## (2×1)-reconstructed Si0.5Ge0.5(100) with each dimer atom capped by a single Cl, C atom (in C4H10AlO; bonded to 3 H and C; one of 2 alike) of reacted AlMe2(OiPr) (split into C4H10AlClO (with Cl from the slab, with no bond to the surface) and CH3 (on Ge)), coverage 0.82 per nm²
PBEsol ΔSCF on r2SCAN+rVV10 geometries results
remark: not checked against measurements; one random arrangement of the alloy; other products may be lower
C 1s binding energy shift relative to C bonded to 3 H and C in gas-phase AlMe2(OiPr): -0.82 eV

## SiO2/4H-SiC (polar faces), C atom (bonded to 3 Si at 1.79 to 1.80 Å; 2.4 Å from the defect's centre; 1.0 Å into the 4H-SiC from the interface at the Si face (0001) of 4H-SiC) at a Si vacancy with added 2 H (charge -1; spin moment 1 μB; 3.4 Å into the 4H-SiC from the interface at the Si face (0001) of 4H-SiC) in a stack
PBEsol ΔSCF on HSE06 geometries results
remark: atoms' shifts narrowly missed their lab check; one small model of the interface; the mean of any spin-split line
XPS binding-energy shift of C 1s from the same atom's defect-free value: -1.98 eV

## adsorbate-free Rh (111) facet, C atom (bonded to 3 H and C; one of 3 alike) of intact adsorbed dicobalt hexacarbonyl tert-butylacetylene, coverage 1.01 per nm²
r2SCAN ΔSCF on r2SCAN+rVV10 geometries results
remark: not checked against measurements; partly dissociated, with a bond stretched by over 18%; at best metastable, as a reacted form is lower; a charge-transfer final state, so the main line may lie higher
core-level C 1s binding-energy shift (relative to C bonded to 3 H and C in gaseous CCTBA, after adding the adsorbate-free surface's work function): -1.30 eV
final-state (screening) part of the C 1s shift (relative to C bonded to 3 H and C in gaseous CCTBA, after adding the adsorbate-free surface's work function): -1.53 eV

## bare Al(111), C atom (in C5H7O2; bonded to O and 2 C; one of 2 alike) of the adsorbed product of the step Cu(acac)2 → Cu(acac)* + acac*, coverage 0.91 per nm²
PBEsol ΔSCF on r2SCAN+rVV10 geometries results
remark: not checked against measurements; the product may have lower forms
C 1s BE shift from C with 4 bonded H neighbors in CH4 vapor (WF of the adsorbate-free surface added): -0.99 eV

## adsorbate-free Cu (111) facet, C atom (bonded to 3 H and O; one of 3 alike) of intact adsorbed SiMe(OMe)3, coverage 1.14 per nm²
PBEsol ΔSCF on r2SCAN+rVV10 geometries results
remark: not checked against measurements
core-level C 1s binding-energy shift (relative to C bonded to 3 H and O in gaseous SiMe(OMe)3, after adding the adsorbate-free surface's work function): -0.72 eV

## bare m-HfO2(001) surface, C atom (bonded to 3 H and C; one of 2 alike) of intact adsorbed Ru(EtCp)2, coverage 0.95 per nm²
PBEsol ΔSCF on r2SCAN+rVV10 geometries results
remark: not checked against measurements; the surface is metastable, as it has a lower form; partly dissociated, with a bond stretched by over 18%; a bond of the surface opens
core-level C 1s binding-energy shift (relative to C bonded to 3 H and C in gaseous Ru(EtCp)2): -0.08 eV

## amorphous Al2O3 with a surface OH density of 7.2 nm⁻², C atom (in C2H5Zn; bonded to 3 H and C) of the adsorbed product of the step O-H* + ZnEt2 → O-ZnEt* + C2H6, coverage 0.90 per nm²
PBEsol ΔSCF on r2SCAN+rVV10 geometries results
remark: not checked against measurements; one small patch, and a learned potential made the glass; the surface is metastable, as it has a lower form; the product may have lower forms
core-level C 1s binding-energy shift relative to C bonded to 3 H and C in gaseous ZnEt2: -0.36 eV

## silicon (100) surface in the 2×1 reconstruction with one fluorine atom bonded to each dimer atom, C atom (in C2H6N; bonded to 3 H and N; one of 2 alike) of reacted Sn(NMe2)4 (split into C6H18FN3Sn (with F from the slab, with no bond to the surface) and C2H6N (on Si)), coverage 0.85 per nm²
r2SCAN ΔSCF on r2SCAN+rVV10 geometries results
remark: not checked against measurements; other products may be lower
C 1s core-electron binding energy shift (ΔCEBE) relative to C attached to 3 H and one N in gaseous Sn(N(CH3)2)4: 0.17 eV
C 1s core-electron binding-energy shift excluding final-state relaxation, relative to C coordinated by 3 H and N in gas-phase Sn(NMe₂)₄: 1.56 eV
final-state (screening) part of the C 1s shift relative to C bonded to 3 H and N in gaseous Sn(NMe2)4: -1.39 eV

## adsorbate-free Ru (0001) facet, C atom (bonded to 3 H and C; one of 4 alike) of intact adsorbed Zr(NEtMe)4, coverage 0.63 per nm²
PBEsol ΔSCF on r2SCAN+rVV10 geometries results
remark: not checked against measurements
core-level C 1s binding-energy shift (relative to C bonded to 3 H and C in gaseous Zr(NEtMe)4, after adding the adsorbate-free surface's work function): -0.31 eV

## bare Ge(100) p(2×2) surface with tilted dimers, C atom (in C8H24N4Ta; bonded to 3 H and N; one of 8 alike) of reacted Ta(NMe2)5 (split into C8H24N4Ta (on Ge) and C2H6N (on Ge)), coverage 0.78 per nm²
HSE06 ΔSCF on r2SCAN+rVV10 geometries results
remark: not checked against measurements; other products may be lower
C 1s core-level shift vs. C bonded to 3 H and N in gas-phase Ta(NMe2)5: 0.33 eV

## clean (101) face of TiO2 in the anatase structure, C atom (in C5HF6O2; bonded to 3 F and C; one of 2 alike) of reacted hexafluoroacetylacetone (enol) (split into C5HF6O2 (on Ti) and H (on O)), coverage 0.86 per nm²
HSE06 ΔSCF on r2SCAN+rVV10 geometries results
remark: not checked against measurements; other products may be lower
C 1s BE shift relative to the free Hhfac molecule (C bonded to 3 F and C), 2-atom average: -1.27 eV

## (101) face of alpha-cristobalite SiO2 carrying 4.9 hydroxyls per square nanometre as single silanols, C atom (in C7H9O2Si; bonded to H and 2 C; one of 5 alike) of the adsorbed product of the step O-SiPh(OMe)2* + H2O → O-SiPh(OH)(OMe)* + MeOH (earlier: SiPh(OMe)3 binds at O-H and loses OMe as MeOH), coverage 0.61 per nm²
HSE06 ΔSCF on r2SCAN+rVV10 geometries results
remark: not checked against measurements; the product may have lower forms
core-level C 1s binding-energy shift (relative to C bonded to H and 2 C in gaseous SiPh(OMe)3, a mean over 2 such atoms): 0.11 eV

## (-111)-oriented monoclinic ZrO2 after surface hydroxylation (4.5 × 10¹⁴ OH/cm² in bridging sites), C atom (in C4H13N2Si; bonded to 3 H and N; one of 4 alike) of the adsorbed product of the step O-H* + SiH(NMe2)3 → O-SiH(NMe2)2* + HNMe2, coverage 0.75 per nm²
PBEsol ΔSCF on r2SCAN+rVV10 geometries results
remark: not checked against measurements; the product may have lower forms
C 1s core-level shift relative to C bonded to 3 H and N in gas-phase SiH(NMe2)3: -0.35 eV

## 4H-carborundum, chlorine-phosphorus pair (Cl_C–P_Si), 4H polytype, charge +2, on the C site with 4 Si at 1.89 Å and the Si site with 4 C at 1.89 to 1.90 Å, atom: C with 1 P at 1.80 Å and 3 Si at 1.91 to 1.92 Å, 1.8 Å from the defect
PBEsol ΔSCF on r2SCAN geometries results
remark: such values missed their lab check
C 1s XPS chemical shift vs. the equivalent site in the defect-free crystal: 1.33 eV
ΔEB(C 1s) relative to the perfect-crystal C site average: 1.31 eV

## OH-covered β-Ga2O3(010) (terminal hydroxyl density 5.8 nm⁻², bridging hydroxyl density 5.8 nm⁻²), C atom (in C4H10Ga; bonded to 3 H and C; C-C 1.53 Å) of the adsorbed product of the step O-H* + GaEt3 → O-GaEt2* + C2H6, coverage 0.73 per nm²
HSE06 ΔSCF on r2SCAN+rVV10 geometries results
remark: not checked against measurements; the product may have lower forms
carbon 1s core-electron binding energy shift (ΔCEBE) relative to the C site bonded to 3 H and one C in gaseous Ga(C2H5)3: -0.40 eV

## adsorbate-free β-Si3N4(0001), C atom (bonded to 3 H and N; one of 6 alike) of intact adsorbed HfCp(NMe2)3, coverage 0.67 per nm²
HSE06 ΔSCF on r2SCAN+rVV10 geometries results
remark: not checked against measurements; the surface is metastable, as it has a lower form; partly dissociated, with a bond stretched by over 18%; at best metastable, as a reacted form is lower
C 1s BE shift with respect to C attached to 3 H and one N in the free CpHf(NMe2)3 molecule: 0.40 eV